Sr2PdO3 [Immm], under biaxial strain of +3.6% in the (001) plane
functional: DFT (r2SCAN)
calculated smallest direct gap: 0.492 eV